Formula, Symmetry, Theory, Formation energy [eV/atom]
CsBaBr3, P21/m, HSEsol, -2.21